Calculated properties

formula  space group  method  remark  magnetization M [μB/atom]
trigonal Sr3HfFeRuO9  P3m1  r²SCAN  doubtful  0.3